Computed values

At the r2SCAN level, PdPtFe₃Mn(110) surface (Pmm2) (8.5 Å thick film) shows a DOS within ~0.2 eV of EF of 0.564 states/eV per atom, a spin polarization near the Fermi level of -48.75 % and a largest atomic spin magnetic moment of 4.104 Bohr magnetons.